Computed values

R-3c InF3(01-12) on P-4m2 InGaSb2(100) [zincblende (110)] by r2SCAN+rVV10 with HSE06 band edges → valence offset (film less substrate) -5.68 eV, conduction offset (film less substrate) 0.640 eV
Si(100) with a BaAgP(0001) overlayer, coincidence cell 3 by r2SCAN+rVV10 → work of separation 1.31 J/m², shortest distance across 2.30 Å, interface dipole -3.11 eV
CoSi(100) with a V(100) overlayer by r2SCAN+rVV10 → work of separation 4.80 J/m², shortest distance across 2.37 Å, contact potential -0.853 eV
SrZn<sub>2</sub>P<sub>2</sub>(0001) with a rhombohedral MoS<sub>2</sub>(0001) overlayer by r2SCAN+rVV10 → work of separation 0.410 J/m², shortest distance across 2.82 Å, interface dipole -0.109 eV
CaIn<sub>2</sub>P<sub>2</sub>(10-10) with a Mg(0001) overlayer, coincidence cell 2 by r2SCAN+rVV10 → shortest distance across 2.84 Å, interface dipole 0.235 eV
Na<sub>2</sub>S(111)/SnO<sub>2</sub>(100) heterojunction, coincidence cell 2 by r2SCAN+rVV10 with HSE06 band edges → valence offset (film less substrate) 2.60 eV, conduction offset (film less substrate) 3.33 eV
Sr<sub>2</sub>NBr(10-14) with an InGaAs<sub>2</sub>(100) [zincblende (110)] overlayer, coincidence cell 2 by r2SCAN+rVV10 → work of separation 0.763 J/m², shortest distance across 2.23 Å, interface dipole 2.02 eV
LaCuOS(102) with an Al(110) overlayer, coincidence cell 3 by r2SCAN+rVV10 (remark: this method failed a lab check: work of separation) → work of separation 1.57 J/m²
Ba<sub>2</sub>NF(10-14)/Cs<sub>2</sub>Se<sub>3</sub>(010) heterojunction by r2SCAN+rVV10 with HSE06 band edges → valence offset (film less substrate) 0.718 eV, conduction offset (film less substrate) 0.919 eV
K<sub>2</sub>O(111)/Ag<sub>3</sub>PS<sub>4</sub>(010) heterojunction by r2SCAN+rVV10 with HSE06 band edges → valence offset (film less substrate) 1.62 eV, conduction offset (film less substrate) 2.54 eV
Pm-3m TiRu(110) on P-31m BaSb2O6(10-11) by r2SCAN+rVV10 (remark: this method failed a lab check: work of separation) → work of separation 3.09 J/m²
AgInS<sub>2</sub>(110) with a Ba<sub>2</sub>MgWO<sub>6</sub>(110) overlayer by r2SCAN+rVV10 → work of separation 0.666 J/m², shortest distance across 2.11 Å, interface dipole -1.24 eV
CaSb<sub>2</sub>O<sub>6</sub>(10-12)/BaSe(100) heterojunction by r2SCAN+rVV10 with HSE06 band edges → valence offset (film less substrate) -3.21 eV, conduction offset (film less substrate) -1.07 eV
ZnSiO<sub>3</sub>(100) contacted by Ag(111) by r2SCAN+rVV10 with HSE06 band edges (remark: this method failed a lab check: a barrier's change between two metals on one substrate) → electron barrier 2.35 eV, hole barrier 3.20 eV
In(001)–TiS<sub>3</sub> monolayer interface by r2SCAN+rVV10 with HSE06 band edges (remark: this method failed a lab check: a barrier's change between two contacts, against spectra) → electron barrier 0.192 eV, hole barrier 0.923 eV
P42/mnm GeO2(100) on Pbcn AlTaO4(001) by r2SCAN+rVV10 → work of separation 2.55 J/m², shortest distance across 1.86 Å, interface dipole 1.18 eV